DFT results

With r2SCAN, we obtain for a Ta atom occupying a Ba lattice site in rhombohedral barium bismuthate in R-3, #148 (1 out of 8) a doped-site bond distance d_avg, averaged over the 3 nearest neighbours of 1.885 Å and a volume change per atom of 1.530 %.

With r2SCAN, we obtain for a Pt atom occupying a Mn lattice site in cubic manganese aluminum (MnAl) in Pm-3m, #221 (doped with 12.5% platinum) an electronic DOS in a window of about ±0.4 eV centered on the Fermi energy of 0.445 states/eV per atom, a degree of spin polarisation around EF of -34.03 %, a total spin moment per cell of 23.02 Bohr magnetons and a highest spin magnetic moment among all atomic sites of 3.557 Bohr magnetons.

With HISS, we obtain for the (100) face of tetragonal YTi2Co2 in I4/mmm, #139 (8.2 Å thick) an electronic DOS in a window of about ±0.2 eV centered on the Fermi energy of 0.645 states/eV per atom.

Calculations on a slab model of the (001) surface of dizirconium carbide (Zr2C) (roughly 9 Å in thickness, outermost Zr sites occupied by V) with HSE06 (remark: doubtful: this k-mesh is coarse for a metal) yield a WF of 4.00 eV.